Simulation summary

compound & symmetry & case & functional & WF [eV] \\
\hline
Ge2NbTa2 & P4/mbm & (100) surface, 3.4-Å-thick slab & DFT (LDA) & 4.71 \\